{"formula": "low-cristobalite SiO₂ (101) facet terminated by single silanols at 4.9/nm²", "case": "Si atom (in a molecule with no bond to the surface; bonded to 2 H and 2 N) of intact adsorbed SiH2(NHtBu)2, at a coverage of 0.61/nm²", "xc": "HSE06 ΔSCF on r2SCAN+rVV10 geometries", "remark": "not checked against measurements", "core-level Si 2p3/2 binding-energy shift (relative to Si bonded to 2 H and 2 N in gaseous SiH2(NHtBu)2) [eV]": 0.59}
{"formula": "β-Si₃N₄(0001) termination carrying 6.0 NH₂ + 6.0 NH per nm²", "case": "Si atom (in C3H7Cl2Si; bonded to C and 2 Cl, and to N of the surface) of the adsorbed product of the step N-H* + Si(nPr)Cl3 → N-Si(nPr)Cl2* + HCl, at a coverage of 0.67/nm²", "xc": "HSE06 ΔSCF on r2SCAN+rVV10 geometries", "remark": "not checked against measurements; the product may have lower forms", "core-level Si 2p3/2 binding-energy shift (relative to Si bonded to C and 3 Cl in gaseous Si(nPr)Cl3) [eV]": -2.58}
{"formula": "clean m-HfO₂(001)", "case": "Si atom (in C3H9Si; bonded to 3 C, and to O of the surface) of reacted SiMe3Cl (split into C3H9Si (on O) and Cl (on Hf)), at a coverage of 0.95/nm²", "xc": "r2SCAN ΔSCF on r2SCAN+rVV10 geometries", "remark": "not checked against measurements; the surface is metastable, as it has a lower form; other products may be lower", "Si 2p3/2 core-level shift with respect to Si bound to 3 C and Cl in gaseous trimethylchlorosilane [eV]": -0.73, "initial-state part of the Si 2p3/2 shift (relative to Si bonded to 3 C and Cl in gaseous SiMe3Cl) [eV]": 0.24, "final-state (screening) part of the Si 2p3/2 shift (relative to Si bonded to 3 C and Cl in gaseous SiMe3Cl) [eV]": -0.97}
{"formula": "Ru(0001), with a quarter layer of O in hcp hollows (2×2)", "case": "Si atom (bonded to 2 N and 2 C) of intact adsorbed SiMe2(NMe2)2, coverage 0.99 per nm²", "xc": "RPBE ΔSCF on r2SCAN+rVV10 geometries", "remark": "not checked against measurements; the hole is probably overscreened in this small cell", "core-level Si 2p3/2 binding-energy shift (relative to Si bonded to 2 N and 2 C in gaseous SiMe2(NMe2)2, after adding the adsorbate-free surface's work function) [eV]": 0.24}
{"formula": "bare Si(100) in the p(2×2) buckled-dimer reconstruction", "case": "Si atom (in H8NSi3; bonded to 3 H and N; Si-N 1.70 Å) of reacted trisilylamine (split into H8NSi3 (on Si) and H (on Si)), at a coverage of 0.85/nm²", "xc": "r2SCAN ΔSCF on r2SCAN+rVV10 geometries", "remark": "not checked against measurements; other products may be lower", "shift in Si 2p3/2 binding energy from that of Si bonded to 3 H and N in SiH₃(NSi₂H₆) vapor [eV]": -0.55, "initial-state part of the Si 2p3/2 shift (relative to Si bonded to 3 H and N in gaseous SiH3(NSi2H6)) [eV]": 1.71, "final-state (screening) part of the Si 2p3/2 shift (relative to Si bonded to 3 H and N in gaseous SiH3(NSi2H6)) [eV]": -2.26}
{"formula": "clean RuAl(110) surface", "case": "Si atom (bonded to 2 H, and to 2 Ru and 2 Al of the surface) of intact adsorbed SiH3, at a coverage of 1.00/nm²", "xc": "r2SCAN ΔSCF on r2SCAN+rVV10 geometries", "remark": "not checked against measurements; partly dissociated, with a bond stretched by over 18%; at best metastable, as a reacted form is lower", "work-function-corrected Si 2p3/2 binding energy shift vs. Si with 4 bonded H neighbours in SiH₄ vapour (Φ of the adsorbate-free surface added) [eV]": -2.93, "initial-state contribution to ΔCEBE(Si 2p3/2) w.r.t. Si bonded to 4 H in an isolated SiH₄ molecule, with the work function φ of the adsorbate-free slab added [eV]": 0.64, "core-hole relaxation component of the silicon 2p3/2 binding energy shift relative to Si bonded to 4 H in an isolated SiH₄ molecule, vacuum-aligned by adding the work function of the adsorbate-free slab [eV]": -3.57}
{"formula": "adsorbate-free Mo(110)", "case": "Si atom (bonded to 3 Cl and Si; one of 2 alike) of intact adsorbed Si2Cl6, at a coverage of 0.89/nm²", "xc": "RPBE ΔSCF on r2SCAN+rVV10 geometries", "remark": "not checked against measurements; at best metastable, as a reacted form is lower", "ΔBE(Si 2p3/2) vs. Si bonded to 3 Cl and Si in Si₂Cl₆(g) after adding Φ of the adsorbate-free surface [eV]": -2.16}
{"formula": "hydroxylated α-Al2O3(0001), with 15.3 bridging OH per nm²", "case": "Si atom (in C8H11O2Si; bonded to 2 O and C, and to O of the surface) of the adsorbed product of the step O-H* + SiPh(OMe)3 → O-SiPh(OMe)2* + MeOH, coverage 0.73 per nm²", "xc": "PBEsol ΔSCF on r2SCAN+rVV10 geometries", "remark": "not checked against measurements; the product may have lower forms", "core-level Si 2p3/2 binding-energy shift (relative to Si bonded to 3 O and C in gaseous SiPh(OMe)3) [eV]": -0.84}
{"formula": "bare C54-TiSi2(001)", "case": "Si atom (in C8H21N2Si; bonded to H and 2 N, and to Si of the surface) of reacted SiH2(NHtBu)2 (split into C8H21N2Si (on Si and Ti) and H (on Si)), coverage 0.64 per nm²", "xc": "r2SCAN ΔSCF on r2SCAN+rVV10 geometries", "remark": "not checked against measurements; the thin slab distorts; the surface is metastable, as it has a lower form; other products may be lower", "core-level Si 2p3/2 binding-energy shift (relative to Si bonded to 2 H and 2 N in gaseous SiH2(NHtBu)2, after adding the adsorbate-free surface's work function) [eV]": -1.31, "initial-state part of the Si 2p3/2 shift (relative to Si bonded to 2 H and 2 N in gaseous SiH2(NHtBu)2, after adding the adsorbate-free surface's work function) [eV]": 1.49, "final-state (screening) part of the Si 2p3/2 shift (relative to Si bonded to 2 H and 2 N in gaseous SiH2(NHtBu)2, after adding the adsorbate-free surface's work function) [eV]": -2.80}